Computed values

crystal, system, theory, remark, d_min(H_ads-O_surf) [angstrom]
"atomic H adsorbed on TiN(111), with a full layer of O in the places of the next N, and H on one O in three", surface coverage 1.08 /nm², RPBE, "an idealized termination; at best metastable, as a reacted form is lower in r2SCAN+rVV10", 0.97